Computed values

| compound | case | method | remark | initial-state average ICOHP of the back bonds to Ge left unbroken, for surface Ge that gains 1 added Cl neighbours [eV] | post-modification mean ICOHP of surviving Ge-Ge back bonds at surface Ge bonded to 1 added Cl [eV] |
|---|---|---|---|---|---|
| Ge(111):Cl with one Cl on every top-layer Ge atom, plus 6.4 adsorbed Cl per nm² | surface unit cell of 1.25 nm² | r2SCAN+rVV10 | a rebuilt layer, which a real surface needn't reach; from a provisional projection | -5.25 | -4.78 |